DFT results

Y2PdGa7 (space group P4mm), neutral Ga vacancy (site 1 of 5), 30-atom cell by r2SCAN meta-GGA -> mean outward relaxation of the nearest neighbours around the defect -0.261 Å, maximum host-atom displacement Δr_max 0.274 Å
Nd2BiSb3O8I2 (space group I4mm, tetragonal) by HSE06 hybrid DFT -> magnetic moment per atom 0.38 μB/atom
CePd2Si2 (space group I4/mmm), (100) surface, 8.3 Å film by GGA-PBEsol -> magnetic moment per atom 0.14 μB/atom
Pb4Sn2S3Se3 (space group Pmm2, orthorhombic) by GGA-PBEsol -> theoretical HOMO-LUMO gap 0.000 eV